Simulation summary

CaRu2As2(100) surface in I4/mmm, film thickness 8.3 Å
functional: WC
remark: doubtful: it includes the strain energy of another functional's geometry
surface energy: 1.61 J/m2

ZrWCoSi2 in I-4m2, Nb(W) center, 1-in-5 replacement
functional: DFT-HSE06
density of states within about 0.4 eV of the Fermi level: 0.381 states/eV per atom
spin polarisation near the Fermi level: 5.46 %
net spin moment of the cell: 12.15 μB
largest spin moment on one atom: 1.907 μB